Calculated properties

Crystal & System & Functional & Remark & Tl character of the CBM [%] & CB edge exchange splitting (minority spin minus majority spin) [eV] \\
\hline
4H-SiC (space group P6₃mc) with 1.56% of the C atoms replaced by Tl (7.6×10²⁰ cm⁻³) & dopants: neutral and periodic, site: hexagonal, neighbors: 4 Si, lattice: undoped r2SCAN, site symmetry: 3m, SOC: off & TASK on r2SCAN geometries & not checked against measurements; another form is close in energy, and other methods may prefer it & 2.9 & 0.014 \\